r²SCAN+rVV10 and r²SCAN gives SrAg2Te2 (P-3m1, No. 164) a centre of the most intense infrared absorption band of 122 1/cm, an intensity of the strongest infrared line of 345 km/mol, a total IR intensity of 574 km/mol and a highest polar LO phonon frequency of 162 1/cm.

r²SCAN gives YWN3 (Pmc21, No. 26) a centre of the most intense infrared absorption band of 734 1/cm, an intensity of the strongest infrared line of 2223 km/mol, a total IR intensity of 9897 km/mol and a highest polar LO phonon frequency of 982 1/cm.

r²SCAN gives RbHSeO4 (P1, No. 1) a centre of the most intense infrared absorption band of 2728 1/cm, an intensity of the strongest infrared line of 1771 km/mol, a total IR intensity of 6326 km/mol and a highest polar LO phonon frequency of 2841 1/cm.

r²SCAN predicts that C40 CrSi2 has a centre of the most intense infrared absorption band of 378 1/cm, an intensity of the strongest infrared line of 2596 km/mol, a total IR intensity of 6294 km/mol and a highest polar LO phonon frequency of 512 1/cm.

r²SCAN gives LaHfSbO6 (P312, No. 149) a centre of the most intense infrared absorption band of 432 1/cm, an intensity of the strongest infrared line of 3070 km/mol, a total IR intensity of 7931 km/mol and a highest polar LO phonon frequency of 683 1/cm.

r²SCAN gives AgTaO2F2 (P21/m) a centre of the most intense infrared absorption band of 555 1/cm, an intensity of the strongest infrared line of 1550 km/mol, a total IR intensity of 4186 km/mol and a highest polar LO phonon frequency of 918 1/cm.

r²SCAN predicts that Ca4N2S (Cmcm, No. 63) has a centre of the most intense infrared absorption band of 257 1/cm, an intensity of the strongest infrared line of 1972 km/mol, a total IR intensity of 6143 km/mol and a highest polar LO phonon frequency of 538 1/cm.

r²SCAN+rVV10 and r²SCAN gives BaHgS2 (Pmc21, No. 26) a centre of the most intense infrared absorption band of 163 1/cm, an intensity of the strongest infrared line of 336 km/mol, a total IR intensity of 1283 km/mol and a highest polar LO phonon frequency of 363 1/cm.

r²SCAN+U and HSE06 predicts that Na2MnP5O15 (P21/m, No. 11) has a centre of the most intense infrared absorption band of 986 1/cm, an intensity of the strongest infrared line of 3267 km/mol, a total IR intensity of 16737 km/mol and a highest polar LO phonon frequency of 1342 1/cm.

r²SCAN predicts that orthorhombic FeSi2 has a centre of the most intense infrared absorption band of 339 1/cm, an intensity of the strongest infrared line of 1000 km/mol, a total IR intensity of 4672 km/mol and a highest polar LO phonon frequency of 516 1/cm.

r²SCAN gives anti-Ruddlesden-Popper Na4OI2 a centre of the most intense infrared absorption band of 331 1/cm, an intensity of the strongest infrared line of 535 km/mol, a total IR intensity of 1411 km/mol and a highest polar LO phonon frequency of 424 1/cm.

r²SCAN gives Ca2OTe (P4/nmm) a centre of the most intense infrared absorption band of 317 1/cm, an intensity of the strongest infrared line of 1199 km/mol, a total IR intensity of 2467 km/mol and a highest polar LO phonon frequency of 519 1/cm.

r²SCAN predicts that Ca4Ta2O9 (P-3c1, No. 165) has a centre of the most intense infrared absorption band of 380 1/cm, an intensity of the strongest infrared line of 2698 km/mol, a total IR intensity of 12748 km/mol and a highest polar LO phonon frequency of 764 1/cm.

r²SCAN gives Al(SO4)F (C2/c, No. 15) a centre of the most intense infrared absorption band of 1179 1/cm, an intensity of the strongest infrared line of 1004 km/mol, a total IR intensity of 4631 km/mol and a highest polar LO phonon frequency of 1305 1/cm.

r²SCAN and HSE06 gives BaGd2Sc2O7 (P42/mnm, No. 136) a centre of the most intense infrared absorption band of 290 1/cm, an intensity of the strongest infrared line of 2815 km/mol, a total IR intensity of 12086 km/mol and a highest polar LO phonon frequency of 717 1/cm.

r²SCAN+rVV10 and HSE06 gives VSe4 (C2/c) a centre of the most intense infrared absorption band of 292 1/cm, an intensity of the strongest infrared line of 109 km/mol, a total IR intensity of 145 km/mol and a highest polar LO phonon frequency of 345 1/cm.